| compound | symmetry | functional | VBM offset between the two spin channels [eV] | energy separation between the spin-up and spin-down conduction band minima [eV] |
|---|---|---|---|---|
| triclinic C₁₀H₁₂Cl₄CoN₂ | #2 | r2SCAN+rVV10 | 0.93 | 0.01 |